Calculated properties

Na<sub>2</sub>UN<sub>3</sub> (C2/m) was studied in r2SCAN shifted to the HSE06 gap, where its index of refraction along b at a wavelength of 589 nm equals 0.94, its principal index of refraction at λ = 589 nm with vibration direction 45° from c equals 2.22 and its refractive index n at 29° from [100] (λ = 589 nm) equals 3.36. Within r2SCAN shifted to the HSE06 gap, CaLaAl3O7 (Cmm2) is found to have a refractive index n<sub>a</sub> at 589 nm of 1.74, an index of refraction along b at a wavelength of 589 nm of 1.77 and a c-axis refractive index at 589 nm of 1.75. Within r2SCAN shifted to the HSE06 gap, NaBaUN3 (C2/c) is found to have a refractive index (589 nm, nearly ⊥ bc plane) of 2.42, an index of refraction along b at a wavelength of 589 nm of 2.79 and a principal index of refraction at λ = 589 nm with vibration direction 7° from c of 2.92. InAlF<sub>6</sub> (C2/m) was studied in r2SCAN+rVV10 shifted to the HSE06 gap, where its index of refraction along b at a wavelength of 589 nm equals 1.44, its principal index of refraction at λ = 589 nm with vibration direction 33° from c equals 1.46 and its refractive index n at 46° from [100] (λ = 589 nm) equals 1.49. BaGa<sub>2</sub>As<sub>2</sub>O<sub>7</sub> (R32) was studied in r2SCAN shifted to the HSE06 gap, where its ordinary refractive index at 589 nm equals 1.79 and its c-axis refractive index at 589 nm equals 1.73. MgAl(HPO4)(PO4)·2H2O (P21) was studied in r2SCAN shifted to the HSE06 gap, where its refractive index n at 42° from [100] (λ = 589 nm) equals 1.53, its principal index of refraction at λ = 589 nm with vibration direction 29° from c equals 1.54 and its index of refraction along b at a wavelength of 589 nm equals 1.56. Li<sub>2</sub>VF<sub>4</sub> (Imma) was studied in r2SCAN+U shifted to the HSE06 gap, where its refractive index n<sub>a</sub> at 589 nm equals 1.45, its index of refraction along b at a wavelength of 589 nm equals 1.51 and its c-axis refractive index at 589 nm equals 1.47. Within r2SCAN shifted to the HSE06 gap, RbPbIF2 (Cmcm) is found to have a refractive index n<sub>a</sub> at 589 nm of 1.96, an index of refraction along b at a wavelength of 589 nm of 1.91 and a c-axis refractive index at 589 nm of 1.96. Cs<sub>6</sub>H<sub>2</sub>BrF<sub>3</sub> (C2/m) was studied in r2SCAN+rVV10 shifted to the HSE06 gap, where its index of refraction along b at a wavelength of 589 nm equals 1.64, its refractive index n at 46° from [100] (λ = 589 nm) equals 1.64 and its principal index of refraction at λ = 589 nm with vibration direction 31° from c equals 1.65. Within r2SCAN+rVV10 shifted to the HSE06 gap, CaThBr<sub>6</sub> (Pmma) is found to have a refractive index n<sub>a</sub> at 589 nm of 2.16, an index of refraction along b at a wavelength of 589 nm of 2.18 and a c-axis refractive index at 589 nm of 2.09. CsRbHgF6 (P3m1) was studied in r2SCAN shifted to the HSE06 gap, where its ordinary refractive index at 589 nm equals 1.94 and its c-axis refractive index at 589 nm equals 1.82. Within r2SCAN+U+rVV10 shifted to the HSE06 gap, chromium pentafluoride (P2<sub>1</sub>) is found to have a refractive index n at 589 nm for polarisation normal to (100) of 1.76, a c-axis refractive index at 589 nm of 1.82 and an index of refraction along b at a wavelength of 589 nm of 1.92. Within r2SCAN shifted to the HSE06 gap, LiBiMgF<sub>6</sub> (P-31c) is found to have an ordinary refractive index at 589 nm of 1.60 and a c-axis refractive index at 589 nm of 1.61. Within r2SCAN shifted to the HSE06 gap + spin-orbit coupling, LiTlHPO<sub>3</sub> (C2) is found to have an index of refraction along b at a wavelength of 589 nm of 1.89, a refractive index n at 11° from [100] (λ = 589 nm) of 1.91 and a principal index of refraction at λ = 589 nm with vibration direction 10° from c of 1.94. CaMnSiO4(OH) (P212121) was studied in r2SCAN+U shifted to the HSE06 gap, where its refractive index n<sub>a</sub> at 589 nm equals 1.93, its index of refraction along b at a wavelength of 589 nm equals 1.84 and its c-axis refractive index at 589 nm equals 1.86. In experiments on it, the refractive index is 1.855 (mozartite, at 589 nm, middle principal value). Within r2SCAN shifted to the HSE06 gap, Li<sub>3</sub>Sc<sub>2</sub>PuS<sub>6</sub> (C2/m) is found to have a 589 nm index of refraction with vibration direction nearly normal to (001) of 2.38, a refractive index n at 5° from [100] (λ = 589 nm) of 2.69 and an index of refraction along b at a wavelength of 589 nm of 2.69. Within r2SCAN+U shifted to the HSE06 gap, NaNdFeWO<sub>6</sub> (P2<sub>1</sub>) is found to have a c-axis refractive index at 589 nm of 2.19, a refractive index n<sub>a</sub> at 589 nm of 2.34 and an index of refraction along b at a wavelength of 589 nm of 2.37. Within r2SCAN shifted to the HSE06 gap, CaHfTi2O7 (P-1) is found to have a refractive index n at 25° from [100] (λ = 589 nm) of 2.18, a RI at 589 nm (vibration direction 54° from b) of 2.19 and a principal index of refraction at λ = 589 nm with vibration direction 14° from c of 2.27. Within r2SCAN+rVV10 shifted to the HSE06 gap, C<sub>13</sub>H<sub>11</sub>N (Pc) is found to have an index of refraction along b at a wavelength of 589 nm of 1.67, a refractive index n at 34° from [100] (λ = 589 nm) of 1.86 and a principal index of refraction at λ = 589 nm with vibration direction 30° from c of 2.57. α-aluminum hydride was studied in r2SCAN shifted to the HSE06 gap, where its ordinary refractive index at 589 nm equals 2.02 and its c-axis refractive index at 589 nm equals 2.05. TlAgS (Pnma) was studied in r2SCAN shifted to the HSE06 gap, where its refractive index n<sub>a</sub> at 589 nm equals 3.35, its index of refraction along b at a wavelength of 589 nm equals 3.43 and its c-axis refractive index at 589 nm equals 3.66. AgIn<sub>3</sub>Te<sub>4</sub> (P-4m2) was studied in r2SCAN+rVV10 shifted to the HSE06 gap, where its ordinary refractive index at 589 nm equals 2.91 and its c-axis refractive index at 589 nm equals 3.04. BaEr<sub>4</sub>Si<sub>5</sub>O<sub>17</sub> (P2<sub>1</sub>/m) was studied in r2SCAN shifted to the HSE06 gap, where its index of refraction along b at a wavelength of 589 nm equals 1.71, its c-axis refractive index at 589 nm equals 1.73 and its refractive index n at 589 nm for polarisation normal to (100) equals 1.74. Within r2SCAN+U+rVV10 shifted to the HSE06 gap, KAgMnCl4 (P21/m) is found to have an index of refraction along b at a wavelength of 589 nm of 1.76, a refractive index n at 47° from [100] (λ = 589 nm) of 1.78 and a principal index of refraction at λ = 589 nm with vibration direction 32° from c of 1.80. Within r2SCAN shifted to the HSE06 gap, K<sub>3</sub>PbCd<sub>2</sub>F<sub>9</sub> (P-3m1) is found to have an ordinary refractive index at 589 nm of 1.54 and a c-axis refractive index at 589 nm of 1.56. Cu4IBr2Cl (I-42m) was studied in r2SCAN shifted to the HSE06 gap, where its ordinary refractive index at 589 nm equals 2.26 and its c-axis refractive index at 589 nm equals 2.27. Within r2SCAN shifted to the HSE06 gap, Ca3Y3AgS8 (R-3m) is found to have an ordinary refractive index at 589 nm of 2.50 and a c-axis refractive index at 589 nm of 2.44. Within r2SCAN shifted to the HSE06 gap, La<sub>2</sub>MoO<sub>6</sub> (I4<sub>1</sub>/acd) is found to have an ordinary refractive index at 589 nm of 2.11 and a c-axis refractive index at 589 nm of 2.19. Within r2SCAN shifted to the HSE06 gap, CaCuN (P4<sub>2</sub>/mmc) is found to have an ordinary refractive index at 589 nm of 3.37 and a c-axis refractive index at 589 nm of 2.86. Within r2SCAN shifted to the HSE06 gap, Li<sub>4</sub>ZrRuO<sub>6</sub> (C2) is found to have a 589 nm index of refraction with vibration direction nearly normal to (001) of 2.07, a refractive index n at 9° from [100] (λ = 589 nm) of 2.29 and an index of refraction along b at a wavelength of 589 nm of 2.57. Within r2SCAN shifted to the HSE06 gap + spin-orbit coupling, Ra<sub>2</sub>HgO<sub>2</sub>I<sub>2</sub> (C2/m) is found to have an index of refraction along b at a wavelength of 589 nm of 2.06, a principal index of refraction at λ = 589 nm with vibration direction 50° from c of 2.07 and a refractive index n at 16° from [100] (λ = 589 nm) of 2.15. Within r2SCAN shifted to the HSE06 gap, SnB<sub>2</sub>O<sub>3</sub>F<sub>2</sub> (P31m) is found to have an ordinary refractive index at 589 nm of 1.84 and a c-axis refractive index at 589 nm of 1.82.